{"formula": "X2-scandium oxyorthosilicate", "case": "+1.5% biaxial strain in the (001) plane", "xc": "HSE06", "computed electronic band gap [eV]": 6.26}